Computed values

Ta₃MoN₄ (space group No. 10), C_N (next to 1 Mo and 5 Ta), 1 of 16 replaced | DFT (r2SCAN) | DOS within ~0.4 eV of E_F 0.322 states/eV per atom
Ga4AlP4As (space group I-4m2) | PET-OMAD-S (machine-learned potential) | atomic volume 20.7 Å³/atom
Ti3Mo5 (space group C2/m), (010) surface, 6.7 Å film | DFT (PBEsol) | γ_surf 2.68 J/m^2
TiNbNi (space group No. 46) | PET-OMat-S (machine-learned potential) | modulus of rigidity (Hill average) 28.48 GPa | VRH-averaged elastic modulus E 80.54 GPa | VRH Poisson's ratio 0.414 | isotropic aggregate V_P 5.172 km s⁻¹ | transverse acoustic velocity v_T in polycrystalline form 1.982 km s⁻¹ | Debye temperature Θ_D from the average sound velocity 270.0 K
LaY₂In₉ (space group No. 123) | SCAN+rVV10 | DOS within ~0.4 eV of E_F 0.421 states/eV per atom
SrCu (space group No. 194), Pt_Cu (site 2 of 2), 1 of 16 replaced | DFT (PBEsol) | DOS within ~0.4 eV of E_F 0.580 states/eV per atom
MnFe₂Pt₂Ni (space group No. 123) | SevenNet-0 (machine-learned potential) (remark: not the ground state; without LO-TO splitting) | highest optical phonon frequency at Γ 324 cm^-1
Rb2CrCl4 (space group I4/mmm), (100) surface, 5.0 Å film | hybrid DFT (HSE06) | ionization energy 5.50 eV
Y₂SiGeO₇ (space group No. 78) | DFT (PBEsol) | conduction-band effective mass 0.52 m0
SbS₂, Te_S (next to 1 Sb) in a sheet, 1 of 20 replaced | DFT (LDA) (remark: doubtful: the cells may differ in a second way, such as a distortion that only some of them made, so their differences needn't come from the stated change) | E_vac − E_CBM 3.75 eV
Bi₅SbS₄Te₅ (space group No. 8), ultrathin sheet, N = 2 layers | r2SCAN+D3(BJ) | calculated E_g^dir 1.168 eV
ZrMoWO₈ (space group No. 9) | MS0 | median photon energy of the optical transitions 7.153 eV
TiAgAl₂ (100) (space group No. 119), slab thickness = 9.7 Å | hybrid DFT (HSE06) | E_vac − E_F 4.16 eV
Sn₅CdTe₃Se₃ (space group No. 1) | hybrid DFT (HSE06) (remark: doubtful: the cells may differ in a second way, such as a distortion that only some of them made, so their differences needn't come from the stated change) | calculated E_g 0.69 eV
AlB2-type niobium diboride (space group No. 191), Mg_Nb, 1 of 8 replaced | DFT (PBEsol) | DOS within ~0.4 eV of E_F 0.291 states/eV per atom
KAcSeTe (112̄0) (space group No. 160), slab thickness = 9.3 Å | SG4 | ionization energy 4.28 eV
Mg3VO4 (space group Pm-3m), neutral V-on-Mg antisite, 32-atom cell, from the pure elements | DFT (PBEsol) | formation energy E_f 2.33 eV
VCo₄Al₅ (space group No. 123), neutral v_V, calculated in a cell of 40 atoms | DFT (r2SCAN) | DOS within ~0.4 eV of E_F 0.448 states/eV per atom
CmSe₂ (space group No. 129), Te_Se (8-fold site), 1 of 16 replaced | hybrid DFT (HSE06) | net μ_spin per cell 55.96 Bohr magnetons | maximum local spin moment 6.837 Bohr magnetons
Bi₃AsTe₃ (010) (space group No. 11), slab thickness = 8.6 Å | DFT (LDA) | E_vac − E_CBM 4.78 eV
ordered Ge₀.₄Si₀.₆ (space group No. 74), neutral Siᵢ, 50-atom supercell, Ge-rich conditions | hybrid DFT (HSE06) (remark: doubtful: it includes the strain energy of another functional's geometry) | formation energy E_f 4.75 eV
Cd₂HgS₃ (space group No. 1), Bi_Cd (site 2 of 3), 1 of 12 replaced | hybrid DFT (HSE06) (remark: doubtful: it includes the strain energy of another functional's geometry) | ΔE_sub 2.60 eV
ScVFe₄ (space group No. 216), W_Sc, 1 of 4 replaced | mBEEF (remark: doubtful) | DOS within ~0.4 eV of E_F 0.891 states/eV per atom | spin polarisation of the electronic states near the Fermi level -30.88 % | net μ_spin per cell 24.75 Bohr magnetons | maximum local spin moment 2.473 Bohr magnetons
InAlPSb (010) (space group No. 11), slab thickness = 9.9 Å | DFT (PBEsol) | γ_surf 0.48 J/m^2